Computed values

crystal  space group  case  theory  remark  result  experiment
Al3NbW2Ag2  Pmm2, no. 25  under 3 GPa pressure  SOGGA  -  average DOS within approximately ±0.2 eV of the Fermi level 0.463 states/eV per atom  -
NaBaVF6  P312, no. 149  -  SevenNet-l3i5 (machine-learned potential)  -  stiffness matrix element C44 26.88 GPa; Poisson's ratio (Voigt–Reuss–Hill average) 0.332; longitudinal wave velocity of the polycrystalline aggregate 4.407 km/s; isotropic aggregate V_S 2.212 km/s; Debye temperature derived from elastic moduli 285.8 K  -
TiGa3  Pm-3m, no. 221  using the TiAl3 cell parameters  DFT-PBEsol  -  average DOS within approximately ±0.2 eV of the Fermi level 0.574 states/eV per atom; avg. Fermi velocity v_F 5.366 10⁵ m/s  -
Cu4Cl2IBr  I-4, no. 82  -  r2SCAN+rVV10  -  m_e* 0.22 m₀  -
Pt5NiAs  P4/mmm, no. 123  -  BEEF-vdW  -  atomic volume 16.1 Å³ per atom  -
Hf6IrCo  I4/mmm, no. 139  -  DFT (r2SCAN)  -  magnetic moment per atom 0.00 μ_B/atom  -
Y3CuSnSe7  P63  on the lattice of La3CuSnSe7  CAM-B3LYP  -  calculated direct band gap 5.121 eV  -
LaAg4Al2  I4/mmm, no. 139  using the LaPd4Al2 cell parameters  DFT (r2SCAN)  -  average DOS within approximately ±0.2 eV of the Fermi level 0.385 states/eV per atom  -
Ga2TeSe2  P1, no. 1  (001) biaxial strain, ε = +2.4%  DFT (r2SCAN)  -  unit cell dimension a 7.065 Å; b-axis lattice constant 7.094 Å; unit-cell parameter c 6.916 Å; crystal density 4.909 g/cm^3; average nearest-neighbor distance ⟨d_NN⟩ 2.440 Å; minimum first-shell distance around Se 2.356 Å  -
Cu2CdSnTe4  I-42m  -1.2% biaxial strain in the (110) plane  DFT-PBEsol  -  calculated band gap E_g 0.00 eV  -
Lu2S2Te  P-3m1, no. 164  -  hybrid DFT (HSE06)  -  formation enthalpy -1.96 eV atom⁻¹  -
pyrite-type platinum diarsenide  -  -  DFT (r2SCAN)  -  unit cell dimension a 6.009 Å; crystal density 10.56 g/cm^3; average nearest-neighbor distance ⟨d_NN⟩ 2.448 Å  a = 5.968 Å (pyrite, 298 K, X-ray diffraction), density = 10.78 g/cm³ (sperrylite, from X-ray cell)
Sn2HfSe5S  Cm, no. 8  -  MS-PBEl  -  calculated direct band gap 0.891 eV  -
Ag3InP2O8  C2/m, no. 12  -  AK13  -  harmonic average of the effective mass of holes over crystal directions 2.971 m₀  -
C8H4N2  P21/c, no. 14  under 3 GPa pressure  SCAN0  -  calculated band gap E_g 4.71 eV  -
BiGaO3  P4mm, no. 99  -  DD-RSH-CAM  -  calculated direct band gap 4.383 eV  -
NbSeSH  R3m, no. 160  -1.5% [11-20] uniaxial strain  DFT (LDA)  -  harmonic average of the effective mass of holes over crystal directions 0.793 m₀  -
MnPt4Li3  Pmmm, no. 47  -  BEEF-vdW  -  average DOS within approximately ±0.2 eV of the Fermi level 0.411 states/eV per atom; electron spin polarization in an energy window around E_F -2.00 %; maximum atom-resolved spin moment 3.823 Bohr magnetons  -
RhPt8  I4/mmm  +1.5% uniaxial strain along [001]  GFN1-xTB (tight binding)  -  strain energy E_s 0.364 meV/atom; uniaxial stress σ (positive in tension) 0.492 GPa  -
Zn3Hg2S4Te  Imm2, no. 44  (001) biaxial strain, ε_∥ = +1.6%, ε_⊥ = 0  hybrid DFT (HSE06)  -  calculated direct band gap 0.810 eV  -
Sr2CaMgCu4Sb4  C2/m  -0.5% biaxial strain in the (001) plane  DFT (r2SCAN)  -  unit cell dimension a 18.14 Å; b-axis lattice constant 4.427 Å; unit-cell parameter c 7.742 Å; crystal density 5.763 g/cm^3; average nearest-neighbor distance ⟨d_NN⟩ 2.777 Å; minimum first-shell distance around Mg 2.996 Å  -
Ta2AgO6  P-1, no. 2  -  DFT (LDA)  doubtful: it includes the strain energy of another functional's geometry  formation enthalpy -2.52 eV atom⁻¹  -
Fe4CoAl5  P4/mmm, no. 123  -  SevenNet-l3i5 (machine-learned potential)  -  lowest q = 0 optical phonon frequency ν_opt (minus sign if imaginary) 103.5 cm⁻¹  -
C4H12Br4FeAs  F-43m  +4.5% shear strain between [001] and [110]  HSE06+D3  doubtful  harmonic average of the effective mass of holes over crystal directions 1.264 m₀  -